DFT results

[r2SCAN] AlNb2Mo3 (space group Cmmm) (remark: without LO-TO splitting): highest zone-center phonon frequency = 343 cm⁻¹
[r2SCAN] Cu3AgIn2 (space group P1): formation energy = 0.02 eV per atom
[HSE06] In2ZrH6 (space group P-3m1): theoretical band gap = 0.00 eV
[PBEsol] Zr2TiPt3GeSi2 (space group Imm2), +2.25% shear strain between [010] and [001]: theoretical smallest direct gap = 1.424 eV
[PBEsol] Mg3ZnSe2Te2 (space group Amm2): volume = 28.4 Å³ per atom
[HSE06] MnPt5 (space group Cmmm), +2% biaxial strain in the (010) plane: theoretical band gap = 0.00 eV
[HSE06] SrVO2 (space group R-3m) (remark: not the ground state): net magnetic moment = 0.75 μB per atom
[HSE06] MgPt2In (space group I4/mmm), +3% biaxial strain in the (001) plane: theoretical band gap = 0.00 eV
[r2SCAN] Sr4GeTeI2 (space group P2/m), -3% uniaxial strain along [100]: energy relative to the unstrained cell = 4.426 meV/atom, uniaxial stress, positive in tension = -1.203 GPa
[PBEsol] WPt (space group P4/nmm): resistivity at 300 K = 10.8 μΩ cm
[r2SCAN] CsSr2SbO (space group P4/mmm): density = 4.828 g/cm³, mean distance to the nearest neighbour = 2.881 Å, lattice constant a = 5.280 Å, lattice constant c = 5.501 Å, mean distance from the Cs site to its 2 nearest neighbours = 2.750 Å
[r2SCAN+rVV10] InGaYP3 (space group P6_3mc): mean electron effective mass = 0.12 electron masses
[r2SCAN] NbAgCo2Ni2 (space group Imm2) (remark: doubtful): bulk modulus = 191 GPa
[PBEsol] ordered BaS0.5Te0.5 (space group P4/mmm): lowest optical phonon at the zone centre (negative if imaginary) = 41.34 cm⁻¹
[r2SCANh] ScY2N3 (space group Immm): theoretical smallest direct gap = 1.470 eV
[r2SCAN] CaZnHgF6 (space group Imm2): mean electron effective mass = 0.50 electron masses
[r2SCAN] Na2AcYTeS3 (space group Pm): highest zone-centre vibration of the computed cell = 257.2 cm⁻¹, energy of mixing from Na2AcYS4 and Na2AcYTe4 in the P2/m structure = 8.936 meV/atom
[LDA] Mg5S3SeTe (space group Imm2), +4.5% shear strain between [100] and [010]: energy relative to the unstrained cell = 1.779 meV/atom, shear stress = 0.508 GPa
[PET-MAD-S 1.6 (machine-learned potential)] MgLaCuGa (space group F-43m): shear modulus (Hill average) = 15.62 GPa, Young's modulus (Hill average) = 42.94 GPa, elastic constant C11 = 88.39 GPa, elastic constant C12 = 41.29 GPa, elastic constant C44 = 11.80 GPa, Poisson's ratio (Hill average) = 0.374
[LDA+SOC] KYPo2 (space group P63/mmc) (remark: doubtful: it includes the strain energy of another functional's geometry): formation energy = -1.02 eV per atom
[r2SCAN] Fe4Ga4SiGe (space group C2/m) (remark: not the ground state): density of states within about 0.4 eV of the Fermi level = 0.559 states/eV per atom, spin polarisation near the Fermi level = -47.27 %, highest zone-centre vibration of the computed cell = 354.8 cm⁻¹, largest spin moment on one atom = 2.219 μB
[PET-OMat-S (machine-learned potential)] Na2In4ICl5 (space group C2/m) (remark: doubtful: the cell and its end members may not have kept one structure): energy of mixing from NaIn2I3 and NaIn2Cl3 in the Immm structure = 6.227 meV/atom
[PET-OMat-S (machine-learned potential)] ZrTiZn (space group I4mm): formation energy = -0.17 eV per atom
[PBE0-1/3] HfSSe (space group P3m1): theoretical smallest direct gap = 3.030 eV